{"compound": "indium(III) oxide(0 0 1)", "space_group": "C2/c", "system": "7.9 Å thin film", "method": "DFT-PBEsol", "CBM depth below vacuum [eV]": 5.0, "lab value": "In2O3 (Ia-3): electron affinity = 4.5 eV"}
{"compound": "indium(III) nitride", "system": "thin film exposing the (10-10) face, around 12 angstroms thick, outermost indium swapped out for aluminum", "method": "DFT-PBEsol", "CBM depth below vacuum [eV]": 4.8}
{"compound": "monoclinic HfO2", "space_group": "P21/c", "system": "(010) surface, 5.2 Å film", "method": "HSE06@PBE", "CBM depth below vacuum [eV]": 1.7, "lab value": "HfO2 (phase not stated): electron affinity = 2.5 eV"}
{"compound": "GeBiSbSe4", "space_group": "R3m", "system": "two-dimensional (2D) nanosheet, thickness 1 layer", "method": "PW91", "remark": "doubtful", "CBM depth below vacuum [eV]": 5.7}
{"compound": "zinc-blende boron phosphide(1 1 0)", "space_group": "F-43m", "system": "6.4 Å thin film", "method": "DFT-PBEsol", "CBM depth below vacuum [eV]": 5.2}
{"compound": "zinc-blende AlP", "space_group": "F-43m", "system": "(110) surface, 3.9 Å film", "method": "SCAN", "CBM depth below vacuum [eV]": 3.7}
{"compound": "hexagonal germania(0001)", "system": "7.6 Å thin film", "method": "DFT-PBE", "CBM depth below vacuum [eV]": 5.4}
{"compound": "Ga2AlAs2Sb", "space_group": "I-4m2", "system": "(100) surface, 6.3 Å film", "method": "DFT-PBE", "CBM depth below vacuum [eV]": 4.7}
{"compound": "ZrGeTe4(1 1 0)", "space_group": "Cmc21", "system": "11.6 Å thin film", "method": "PW91", "CBM depth below vacuum [eV]": 4.1}
{"compound": "PbCdTe2(11-20)", "space_group": "R-3m", "system": "6.6 Å thin film", "method": "optB86b-vdW", "CBM depth below vacuum [eV]": 4.6}
{"compound": "TiGe2O6(0 0 1)", "space_group": "C2", "system": "5.9 Å thin film", "method": "LDA+U", "CBM depth below vacuum [eV]": 5.3}
{"compound": "thorium tritelluride", "space_group": "P21/m", "system": "two-dimensional (2D) nanosheet, N = 2 layers", "method": "r2SCAN+D3(BJ)", "CBM depth below vacuum [eV]": 4.9}
{"compound": "LiBGeO4(1 0 0)", "space_group": "I-4", "system": "11.3 Å thin film", "method": "DFT-r2SCAN", "CBM depth below vacuum [eV]": 3.3}
{"compound": "wurtzite cadmium selenide(10-10)", "space_group": "P63mc", "system": "14.9 Å thin film", "method": "DFT-PBE", "CBM depth below vacuum [eV]": 4.6, "lab value": "CdSe (wurtzite, P63mc): electron affinity = 4.95 eV (300 K)"}
{"compound": "3C-aluminum nitride(1 1 0)", "system": "6.2 Å thin film", "method": "HSE06@PBE", "CBM depth below vacuum [eV]": 2.9, "lab value": "AlN (P63mc): electron affinity = 1.9 eV"}
{"compound": "InGaAlAs3(11-20)", "space_group": "P3m1", "system": "4.1 Å thin film", "method": "DFT-PBEsol", "CBM depth below vacuum [eV]": 3.7}
{"compound": "BaSeS3(0 0 1)", "space_group": "P21/m", "system": "20.4 Å thin film", "method": "RPBE", "CBM depth below vacuum [eV]": 3.7}
{"compound": "Al2Si2O7(0 0 1)", "space_group": "C2/c", "system": "13.2 Å thin film", "method": "DFT-r2SCAN", "CBM depth below vacuum [eV]": 1.4}
{"compound": "zirconium orthosilicate", "system": "thin film exposing the (001) face, around 8 angstroms thick, outermost oxygen swapped out for selenium", "method": "DFT-PBE", "CBM depth below vacuum [eV]": 4.4}
{"compound": "germanium monosulfide", "system": "two-dimensional (2D) nanosheet", "method": "MS2", "CBM depth below vacuum [eV]": 3.4}
{"compound": "silver tetrathiophosphate(1 0 0)", "space_group": "Pmn21", "system": "11.3 Å thin film", "method": "LAK", "CBM depth below vacuum [eV]": 3.5}
{"compound": "SnGe2S3Se3", "space_group": "P31m", "system": "sheet, 1 layer", "method": "DFT (LDA)", "remark": "doubtful", "CBM depth below vacuum [eV]": 5.7}
{"compound": "AgO4I(1 1 0)", "space_group": "I-42m", "system": "14.7 Å thin film", "method": "DFT-PBE", "CBM depth below vacuum [eV]": 6.5}
{"compound": "magnesia(1 1 0)", "space_group": "Fm-3m", "system": "22.3 Å thin film", "method": "DFT-HSE06", "CBM depth below vacuum [eV]": 2.2, "lab value": "MgO (Fm-3m): electron affinity = 0.85 eV"}